First-principles data

| formula | symmetry | case | theory | E_surf [J m-2] |
|---|---|---|---|---|
| Ba2GeP2 (010) | P21/c | top layer Ba, then Ba and 2 P | r²SCAN+rVV10 | 0.78 |
| DyPdGa2 | Cmcm | (010) surface, ending in Dy over 2 Ga | r2SCAN | 1.24 |
| FeCo6Al5 (021) | Cmmm | top layer half a layer of Al, then Co, Al, Co, Al, Co and Fe | r2SCAN | 2.69 |
| Ag2GeS3 | Cmc21 | (100) surface, ending in AgS over GeS | r2SCAN | 0.18 |
| CuZn2AlS4 (001) | I-42m | top layer half a layer of Zn, then 2 S | r2SCAN | 0.77 |
| CuB2S4O16 | P-1 | (110) surface, ending in O over O, SO (out of SO2), O (out of SO2), O, B, S and 2 O | r2SCAN | 0.37 |
| Bi2SiO5 (bismuth metasilicate) | Cmc21 | (110)-oriented surface, top layer Bi, then O | r2SCAN | 0.79 |
| NbP2S8 (001) | P-4n2 | top layer S, then 2 S, P and S | r2SCAN | 0.17 |
| MgSe2 (001) | Pnnm | top layer half a layer of MgSe2, then MgSe2 | r2SCAN | 0.47 |
| Sc2Zn3 (010) | Cmcm | top layer Sc, then Zn | r2SCAN | 1.29 |
| Ca3Mg2Cu2As4 (10-11) | P-3m1 | top layer As, then Ca | r2SCAN | 1.02 |
| Ba9Sn3N2 (10-11) | P-3m1 | top layer half a layer of Ba6N2, then Ba | r2SCAN | 0.48 |
| LuCuO2 (01-15) | R-3m | top layer half a layer of Cu, then LuO2 | r2SCAN | 1.22 |
| LaNi2Al3 (111) | Cmcm | top layer NiAl2, then Al | r2SCAN | 1.72 |
| MoO2(NO3)2 (molybdenyl nitrate) | P21/c | (10-1)-oriented surface, top layer half a layer of O, then N, 2 O, O, Mo, O, half a layer of O and 2 O | r²SCAN+rVV10 | 0.13 |
| delta′-LiAl3 (100) | - | top layer half a layer of LiAl, then 2 Al | r2SCAN | 1.12 |